r²SCAN+rVV10 run on FrNa2PS4 [I-42m, no. 121] finished: EFG Vzz (P) = 0.067 ×10²¹ V/m², η of the EFG at P = 0.00, EFG Vzz (S) = 19.4 ×10²¹ V/m², η of the EFG at S = 0.09, absolute value of the nuclear quadrupole coupling constant of sulfur = 32.5 MHz, maximum sulfur nuclear quadrupole resonance (NQR) frequency = 16.3 MHz
DFT (r2SCAN) run on CrPTe [P213, no. 198] finished: EFG Vzz (Cr) = 0.074 ×10²¹ V/m², η of the EFG at Cr = 0.00, absolute value of the nuclear quadrupole coupling constant of chromium = 0.268 MHz, maximum chromium nuclear quadrupole resonance (NQR) frequency = 0.134 MHz, EFG Vzz (P) = 11.3 ×10²¹ V/m², η of the EFG at P = 0.00
DFT (r2SCAN) run on V6FeSn [Pm-3] finished: EFG Vzz (Sn) = 1.22 ×10²¹ V/m², η of the EFG at Sn = 0.89
DFT (r2SCAN) run on La2Pt4Ge3Si [P-4m2, no. 115] finished: EFG Vzz (La) = 1.50 ×10²¹ V/m², η of the EFG at La = 0.55, absolute value of the nuclear quadrupole coupling constant of lanthanum = 7.46 MHz, maximum lanthanum nuclear quadrupole resonance (NQR) frequency = 1.55 MHz, EFG Vzz (Si) = -2.58 ×10²¹ V/m², η of the EFG at Si = 0.00
r²SCAN+U run on Rb2NaMnO4 [P21/m, no. 11] finished: EFG Vzz (Na) = 0.63 ×10²¹ V/m², η of the EFG at Na = 0.22, absolute value of the nuclear quadrupole coupling constant of sodium = 1.59 MHz, maximum sodium nuclear quadrupole resonance (NQR) frequency = 0.801 MHz, EFG Vzz (Mn) = 0.39 ×10²¹ V/m², η of the EFG at Mn = 0.93
r²SCAN+rVV10 run on PdTeI6 [C2/m] finished: EFG Vzz (Te) = -13.2 ×10²¹ V/m², η of the EFG at Te = 0.47
DFT (r2SCAN) run on Y5Zn4Ga [P4/mmm, no. 123] finished: EFG Vzz (Ga) = -2.99 ×10²¹ V/m², η of the EFG at Ga = 0.00, absolute value of the nuclear quadrupole coupling constant of gallium = 12.4 MHz, maximum gallium nuclear quadrupole resonance (NQR) frequency = 6.19 MHz
DFT (r2SCAN) run on BiMgGa2O6 [C2/c, no. 15] finished: EFG Vzz (Bi) = -16.7 ×10²¹ V/m², η of the EFG at Bi = 0.78, absolute value of the nuclear quadrupole coupling constant of bismuth = 171 MHz, maximum bismuth nuclear quadrupole resonance (NQR) frequency = 27.0 MHz, EFG Vzz (Mg) = -1.23 ×10²¹ V/m², η of the EFG at Mg = 0.97
r²SCAN+U run on Ac2MnFeO6 [Cmmm, no. 65] finished: EFG Vzz (Ac) = 1.22 ×10²¹ V/m², η of the EFG at Ac = 0.16
DFT (r2SCAN) run on Sr3In(BO3)3 [R-3, no. 148] finished: EFG Vzz (Sr) = 4.24 ×10²¹ V/m², η of the EFG at Sr = 0.90, absolute value of the nuclear quadrupole coupling constant of strontium = 31.3 MHz, maximum strontium nuclear quadrupole resonance (NQR) frequency = 4.86 MHz, EFG Vzz (B) = 2.72 ×10²¹ V/m², η of the EFG at B = 0.19
r²SCAN+rVV10 run on KLiPaTe3 [Cmcm, no. 63] finished: EFG Vzz (K) = 0.22 ×10²¹ V/m², η of the EFG at K = 0.33, absolute value of the nuclear quadrupole coupling constant of potassium = 0.325 MHz, maximum potassium nuclear quadrupole resonance (NQR) frequency = 0.165 MHz, EFG Vzz (Li) = -0.033 ×10²¹ V/m², η of the EFG at Li = 0.56
DFT (r2SCAN) run on Mg2MnRh9 [P4/mmm] finished: EFG Vzz (Mg) = 0.04 ×10²¹ V/m², EFG Vzz (Mn) = -0.65 ×10²¹ V/m², η of the EFG at Mn = 0.00, absolute value of the nuclear quadrupole coupling constant of manganese = 5.18 MHz, maximum manganese nuclear quadrupole resonance (NQR) frequency = 1.56 MHz
DFT (r2SCAN) run on Lu(TeO3)F [P21/m, no. 11] finished: EFG Vzz (F) = 4.40 ×10²¹ V/m², η of the EFG at F = 0.33
r²SCAN+rVV10 run on AgS3Br [P-1, no. 2] finished: EFG Vzz (Ag) = 1.27 ×10²¹ V/m², η of the EFG at Ag = 0.26, EFG Vzz (Br) = 6.83 ×10²¹ V/m², η of the EFG at Br = 0.96, absolute value of the nuclear quadrupole coupling constant of bromine = 51.0 MHz, maximum bromine nuclear quadrupole resonance (NQR) frequency = 29.1 MHz
DFT (r2SCAN) run on La2Cu4Ge3As [P4mm] finished: EFG Vzz (As) = 12.8 ×10²¹ V/m², η of the EFG at As = 0.00, absolute value of the nuclear quadrupole coupling constant of arsenic = 96.3 MHz, maximum arsenic nuclear quadrupole resonance (NQR) frequency = 48.2 MHz
DFT (r2SCAN) run on LaPtIn6 [P4/mmm, no. 123] finished: EFG Vzz (La) = 7.05 ×10²¹ V/m², η of the EFG at La = 0.00, absolute value of the nuclear quadrupole coupling constant of lanthanum = 35.1 MHz, maximum lanthanum nuclear quadrupole resonance (NQR) frequency = 7.52 MHz
DFT (r2SCAN) run on Cu2AuZn [P4/mmm, no. 123] finished: EFG Vzz (Cu) = -2.31 ×10²¹ V/m², η of the EFG at Cu = 0.79, absolute value of the nuclear quadrupole coupling constant of copper = 12.3 MHz, maximum copper nuclear quadrupole resonance (NQR) frequency = 6.75 MHz, EFG Vzz (Zn) = 1.20 ×10²¹ V/m², η of the EFG at Zn = 0.00
r²SCAN+rVV10 run on KTcBrCl6 [C2, no. 5] finished: EFG Vzz (K) = -1.93 ×10²¹ V/m², η of the EFG at K = 0.82, absolute value of the nuclear quadrupole coupling constant of potassium = 2.81 MHz, maximum potassium nuclear quadrupole resonance (NQR) frequency = 1.56 MHz, EFG Vzz (Tc) = -8.06 ×10²¹ V/m², η of the EFG at Tc = 0.08
r²SCAN+rVV10 run on Sr2Bi2S5 [P-3m1] finished: EFG Vzz (Sr) = -1.22 ×10²¹ V/m², η of the EFG at Sr = 0.00, absolute value of the nuclear quadrupole coupling constant of strontium = 9.00 MHz, maximum strontium nuclear quadrupole resonance (NQR) frequency = 1.50 MHz, EFG Vzz (Bi) = 6.12 ×10²¹ V/m², η of the EFG at Bi = 0.00
r²SCAN+rVV10 run on Y2Se [P-3m1, no. 164] finished: EFG Vzz (Y) = -1.45 ×10²¹ V/m², η of the EFG at Y = 0.00, EFG Vzz (Se) = 2.02 ×10²¹ V/m², η of the EFG at Se = 0.00
DFT (r2SCAN) run on Sr2MgIr3Sn4 [P-4m2, no. 115] finished: EFG Vzz (Sr) = 3.67 ×10²¹ V/m², η of the EFG at Sr = 0.27, absolute value of the nuclear quadrupole coupling constant of strontium = 27.1 MHz, maximum strontium nuclear quadrupole resonance (NQR) frequency = 4.48 MHz, EFG Vzz (Mg) = 0.45 ×10²¹ V/m², η of the EFG at Mg = 0.00
r²SCAN+rVV10 run on C28H28Br2Cd2N4O10 [P-1, no. 2] finished: EFG Vzz (Cd) = -8.98 ×10²¹ V/m², η of the EFG at Cd = 0.24, EFG Vzz (Br) = 73.4 ×10²¹ V/m², η of the EFG at Br = 0.06, absolute value of the nuclear quadrupole coupling constant of bromine = 548 MHz, maximum bromine nuclear quadrupole resonance (NQR) frequency = 274 MHz
DFT (r2SCAN) run on ZrGeSb [P4/nmm, no. 129] finished: EFG Vzz (Zr) = -1.52 ×10²¹ V/m², η of the EFG at Zr = 0.00, absolute value of the nuclear quadrupole coupling constant of zirconium = 6.49 MHz, maximum zirconium nuclear quadrupole resonance (NQR) frequency = 1.95 MHz, EFG Vzz (Ge) = -17.3 ×10²¹ V/m², η of the EFG at Ge = 0.00
DFT (r2SCAN) run on V3WRu2 [Cmmm] finished: EFG Vzz (W) = 5.49 ×10²¹ V/m², η of the EFG at W = 0.03
DFT (r2SCAN) run on Na2ClF6 [P21/c, no. 14] finished: EFG Vzz (Na) = 0.98 ×10²¹ V/m², η of the EFG at Na = 0.78, absolute value of the nuclear quadrupole coupling constant of sodium = 2.46 MHz, maximum sodium nuclear quadrupole resonance (NQR) frequency = 1.35 MHz, EFG Vzz (Cl) = -50.9 ×10²¹ V/m², η of the EFG at Cl = 0.01
DFT (r2SCAN) run on Ba2La2ZnW2O12 [R-3] finished: EFG Vzz (Ba) = 5.00 ×10²¹ V/m², η of the EFG at Ba = 0.00, absolute value of the nuclear quadrupole coupling constant of barium = 28.5 MHz, maximum barium nuclear quadrupole resonance (NQR) frequency = 14.3 MHz, EFG Vzz (La) = 0.73 ×10²¹ V/m², η of the EFG at La = 0.00
r²SCAN+rVV10 run on Eu5Bi3 [P63/mcm, no. 193] finished: EFG Vzz (Bi) = 16.7 ×10²¹ V/m², η of the EFG at Bi = 0.26, absolute value of the nuclear quadrupole coupling constant of bismuth = 171 MHz, maximum bismuth nuclear quadrupole resonance (NQR) frequency = 28.3 MHz
DFT (r2SCAN) run on W4Rh5Zn [P4/mmm] finished: EFG Vzz (Zn) = 0.46 ×10²¹ V/m², η of the EFG at Zn = 0.00, absolute value of the nuclear quadrupole coupling constant of zinc = 1.36 MHz, maximum zinc nuclear quadrupole resonance (NQR) frequency = 0.408 MHz
DFT (r2SCAN) run on LaYAl2 [Imm2, no. 44] finished: EFG Vzz (La) = -10.0 ×10²¹ V/m², η of the EFG at La = 0.74, absolute value of the nuclear quadrupole coupling constant of lanthanum = 49.9 MHz, maximum lanthanum nuclear quadrupole resonance (NQR) frequency = 10.1 MHz, EFG Vzz (Y) = 6.37 ×10²¹ V/m², η of the EFG at Y = 0.67
DFT (r2SCAN) run on YInTeO6 [P312, no. 149] finished: EFG Vzz (Y) = -1.60 ×10²¹ V/m², η of the EFG at Y = 0.00, EFG Vzz (In) = 7.37 ×10²¹ V/m², η of the EFG at In = 0.00, absolute value of the nuclear quadrupole coupling constant of indium = 138 MHz, maximum indium nuclear quadrupole resonance (NQR) frequency = 22.9 MHz
DFT (r2SCAN) run on CaBiVO5 [Pbca, no. 61] finished: EFG Vzz (Ca) = -1.21 ×10²¹ V/m², η of the EFG at Ca = 0.26, absolute value of the nuclear quadrupole coupling constant of calcium = 1.19 MHz, maximum calcium nuclear quadrupole resonance (NQR) frequency = 0.254 MHz, EFG Vzz (Bi) = -66.1 ×10²¹ V/m², η of the EFG at Bi = 0.42
DFT (r2SCAN) run on TaNi6Ga [P-6m2, no. 187] finished: EFG Vzz (Ta) = -5.22 ×10²¹ V/m², η of the EFG at Ta = 0.00, absolute value of the nuclear quadrupole coupling constant of tantalum = 400 MHz, maximum tantalum nuclear quadrupole resonance (NQR) frequency = 85.7 MHz, EFG Vzz (Ga) = -0.86 ×10²¹ V/m², η of the EFG at Ga = 0.00